First-principles data

CHGNet 0.3.0 (machine-learned potential) run on W₂TaO₈ (Cmmm) (remark: without LO-TO splitting) finished: top zone-centre optical mode = 877 1/cm